Simulation summary

crystal; space group; functional; colour CIELAB (L*); colour CIELAB (a*); colour CIELAB (b*); colour CIELAB (C*)
orthorhombic MgNi2Ge; Cmcm; r²SCAN; 78; -2; 11; 11